Simulation summary

gas-phase reaction GeCl3(OiPr) → GeCl3 + OiPr
functional: PBE0-D3(BJ)
remark: not checked against measurements
bond dissociation enthalpy at 298 K: 342.0 kJ/mol
reaction entropy at 298 K and 1 bar: 187 J/(mol K)

splitting of a free AlCl(NH3) molecule into neutral Al(NH3) and Cl fragments
functional: PBE0-D3(BJ)//ωB97X-D3(BJ)
remark: not checked against measurements; a structure keeps a stray imaginary mode
bond dissociation energy at 0 K: 5.04 eV

gaseous IrF(NH2)⁺, triplet, cation of: amidofluoroiridium
functional: ωB97X-D3(BJ)
Hirshfeld charge on the Ir atom: 0.79 e
Hirshfeld charge on the F atom: -0.10 e
Hirshfeld charge on the amido ligand: 0.31 e
Hirshfeld spin population on the Ir atom: 1.87
Hirshfeld spin population on the F atom: 0.20
Hirshfeld spin population on the amido ligand: -0.07

orthorhombic NiSi (nickel monosilicide) in #62, Si randomly substituted for Ni, 12.0 defects per 100 lattice sites, i.e. 24% of the Ni sublattice, static lattice, directionally averaged
functional: LDA + Kubo-Greenwood on PBEsol geometries
remark: not checked against measurements; many defects may have changed form on relaxing; a cell changed shape, which a film might not allow
residual resistivity: 81.4 μΩ cm
residual resistivity per defect concentration: 6.8 μΩ cm per % of sites

amorphous InZnO_x (In/Zn = 1/1), O atom (bonded to 2 In and 2 Zn; 3.85 Å from the defect) at interstitial H (charge -1; as H on metal; nearest metals Zn at 1.7 Å, In at 1.8 Å, Zn at 2.5 Å, In at 2.8 Å and Zn at 3.3 Å)
functional: HSE06 on r2SCAN geometries
remark: such values missed their lab check; a learned potential made the glass; usually not the lowest form at this charge
quadrupole coupling C_Q of ¹⁷O: -2.76 MHz

α-PbO2-type TiO2 with 4 Al for Ti and 2 O vacancies in 16 formula units, energetically preferred among sampled configurations, mechanically free
functional: HSE06 on r2SCAN+rVV10 geometries
remark: the same calculation in r2SCAN+rVV10 missed its lab check; these methods wrongly put other TiO2 phases below rutile; the α-PbO2-type cell's phonons weren't tested
energy relative to the rutile phase: 41.2 meV per formula unit

cubic boron nitride, B monovacancy (V_B), lowest formation energy configuration for each q
functional: DD-r2SCAN
remark: not checked against measurements
lowest principal value of the elastic dipole (positive if it expands the crystal) (charge -1, Fermi level at the valence band top): 1.4 eV
middle principal value of the elastic dipole (positive if it expands the crystal) (charge -1, Fermi level at the valence band top): 1.9 eV
highest principal value of the elastic dipole (positive if it expands the crystal) (charge -1, Fermi level at the valence band top): 10.0 eV

gas-phase reaction TaF4(NEt2) → TaF4 + NEt2
functional: a collision-limit estimate on CCSD(T)//PBE0-D3(BJ)
remark: not checked against measurements
log10 of an upper bound on the high-pressure rate constant in s⁻¹ (200 °C): -21.0
log10 of an upper bound on the high-pressure rate constant in s⁻¹ (300 °C): -13.8
log10 of an upper bound on the high-pressure rate constant in s⁻¹ (400 °C): -8.8

amorphous InGaZnO4 generated with a cooling rate of 3 K/ps, O atom (bonded to 3 In; 3.37 Å from the defect) at interstitial H (charge +1; as a hydroxyl; nearest metals Ga at 2.5 Å, Ga at 2.6 Å, In at 2.6 Å, In at 2.7 Å and In at 2.7 Å)
functional: HSE06 on r2SCAN geometries
remark: such values missed their lab check; a learned potential made the glass
quadrupole coupling C_Q of ¹⁷O: 4.30 MHz

amorphous HfO2 with 6.7 OH groups/nm², surface Hf atom (bonded to 6 O, and to Cl of the adsorbate; 3.2 Å below the adsorbate-free surface's top heavy atom) beside intact adsorbed TiCl4, adsorbed at an areal density of 0.84/nm²
functional: PBEsol ΔSCF on r2SCAN+rVV10 geometries
remark: its lab check passed, but had no case like this; one small patch, and a learned potential made the glass; a bond of the surface opens; less sure for a transition metal in a compound
core-level Hf 4f7/2 binding-energy shift (relative to the substrate's own line): 0.68 eV

Ru(CH2CHCHCH2)(CO) adsorbed on the Ru(0001) surface
functional: rev-vdW-DF2
C-O bond length within the adsorbate: 1.19 Å

zinc-blende aluminum arsenide in #216, Sn incorporated on the Al sublattice (Sn_Al), charge state +1, free-carrier scattering neglected, defect concentration 1 × 10²⁰ cm⁻³
functional: HSE06 (partly with r2SCAN force constants) + T-matrix and Boltzmann transport
remark: the same calculation in r2SCAN missed its lab check on dopants that give free carriers
lattice thermal conductivity at 300 K (with only the defect's mass change): 41.8 W/(m K)

gas-phase DEA reaction MoOClBr + e⁻ → MoOCl⁻ + Br
functional: PBE0-D3(BJ)//ωB97X-D3(BJ)
remark: not checked against measurements; a ground state's spin is unsure
thermochemical threshold energy at 0 K: 2.50 eV

methylated amorphous SiO2 (a model of SiOCH), with 2.8 Si-CH3 and 1.4 OH per nm², carrying the product of O-H* + Ru(tmm)(CO)3 → O-Ru(CO)3(tmm·H)*, reaction Ru(CO)3(tmm·H)* + H2 → RuH(CO)3* + tmm·H2, 1.45 nm² cell, gas at 10 Pa
functional: transition-state theory on HSE06-D3(BJ)//r2SCAN+rVV10
remark: not checked against measurements; one patch of a glass that a learned potential made; the precursor's own reaction is doubtful; the slab may have a lower form
log10 of the net rate per site in s⁻¹, ignoring competing reactions (150 °C): -10.1
log10 of the net rate per site in s⁻¹, ignoring competing reactions (250 °C): -7.7
log10 of the net rate per site in s⁻¹, ignoring competing reactions (350 °C): -6.0
log10 of the net rate per site in s⁻¹, ignoring competing reactions (450 °C): -4.8

Ca and Hf co-doped wurtzite Al0.75Sc0.25N (2.08% and 2.08% of cation sites, respectively), cell and ions relaxed to zero stress, single Al34Sc12HfCaN48 SQS cell
functional: LDA
remark: the same calculation in r2SCAN+rVV10 missed its lab check
optical permittivity perpendicular to c: 5.25
optical permittivity along c: 5.51

metathesis reaction RuF5 + SiH2Cl2 → RuHF4 + SiHCl2F in the gas phase
functional: ωB97X-D3(BJ)
activation entropy at 298 K and 1 bar (from separated reactants, quartet path): -175.0 J/(mol K)
zero-point contribution to the activation enthalpy (from separated reactants, quartet path): 5.3 kJ/mol

gas-phase dissociative electron attachment e⁻ + Rh(NMe2)3 → Rh(NMe2)2⁻ + NMe2
functional: PBE0-D3(BJ)//ωB97X-D3(BJ)
remark: not checked against measurements; a ground state's spin is unsure
thermochemical threshold energy at 0 K: 1.44 eV

elementary step SiH2N(C(CH3)(NCH3))(CH3)* → SiH2* + Me-amd* on the (111) surface of nickel, Me-amd: N,N'-dimethylacetamidinate
functional: harmonic transition-state theory on RPBE//rev-vdW-DF2
log10 of the forward rate constant in s⁻¹ (200 °C): 10.0
log10 of the forward rate constant in s⁻¹ (300 °C): 10.5
log10 of the forward rate constant in s⁻¹ (400 °C): 10.9
log10 of the backward rate constant in s⁻¹ (300 °C, per site at unit coverages): 9.6

amorphous In-Ga-Zn oxide (In:Ga:Zn = 1:3:2), O atom (bonded to 2 In, 1 Ga and 1 Zn; 3.49 Å from the defect) at an O vacancy holding one H (charge +1; as H on metal; the missing O was bonded to 1 In, 1 Ga and 1 Zn; nearest metals Zn at 1.8 Å, In at 2.2 Å, Ga at 2.7 Å, Zn at 3.3 Å and Zn at 3.7 Å)
functional: r2SCAN
remark: such values missed their lab check; a learned potential made the glass
quadrupole coupling C_Q of ¹⁷O: -3.09 MHz
field-gradient asymmetry η: 0.59

product complex of the gas-phase reaction Hf(CH3)2Cp2 + SiH(OSiH3)3 → Hf(Si(OSiH3)3)(CH3)2Cp + CpH, singlet; second reactant: a molecular model of a hydride; surface modeled: silica
functional: ωB97M-V//ωB97X-D3(BJ)
remark: not checked against measurements
enthalpy at 298 K relative to the separated reactants: 179.7 kJ/mol

zinc-blende GaP in F-43m, vacancy of Ga, charge -2, spin 1/2, about C3v symmetry, nucleus: P with 3 Ga at 2.32 to 2.34 Å, 3.64 Å from the atom with the most spin, mean of 3 alike
functional: r2SCAN on HSE06 geometries
remark: the isotropic part lacks core polarization
isotropic ³¹P hyperfine coupling a: 76.1 MHz
axial ³¹P hyperfine coupling b (A∥ = a + 2b): 11.7 MHz

gas-phase dissociative ionization e⁻ + RuCpMe → RuMe⁺ + Cp + 2 e⁻
functional: r2SCAN-D4//ωB97X-D3(BJ)
remark: not checked against measurements; a ground state's spin is unsure
thermochemical threshold energy at 0 K: 11.25 eV

BaMg2Si2 in I4/mmm, r2SCAN structure
functional: PBEsol + Boltzmann transport with a constant mean free path
remark: not checked against measurements
transverse orbital magnetoresistance Δρ/ρ (averaged over three axes, with field times mean free path at 100 T nm): 3.3 %
transverse orbital magnetoresistance Δρ/ρ (averaged over three axes, with field times mean free path at 1000 T nm): 110 %
longitudinal orbital magnetoresistance Δρ/ρ (averaged over three axes, with field times mean free path at 100 T nm): 0.98 %
longitudinal orbital magnetoresistance Δρ/ρ (averaged over three axes, with field times mean free path at 1000 T nm): 13 %

reaction MoCp(CO)2(NO)* → MoCp(CO)(NO)* + CO* on Mo(110) precovered with 1.7 (Cp) per nm², slab area 1.75 × 10⁻¹⁴ cm² per cell
functional: r2SCAN+rVV10//rev-vdW-DF2
remark: the same calculation in rev-vdW-DF2 missed its lab check on clean surfaces' barriers; an adsorbed state may be short-lived; it may split as it lands
activation barrier from the adsorbed reactant: 0.47 eV